First-principles data

DFT (r2SCAN) run on Gd3CuSnS7 (space group P63), at 300 K finished: median free path (heat carriers) = 23 nm, median speed (heat carriers) = 1.9 km/s, median lifetime (heat carriers) = 12 ps
DFT (r2SCAN) run on beta-BeO finished: highest mode slope = 3.6 cm-1/GPa, highest mode Gruneisen parameter = 0.77, least Gruneisen parameter of modes from 50 cm-1 = -1.47, bulk modulus = 211 GPa; vs lab value: BeO (P63mc): bulk modulus = 240 GPa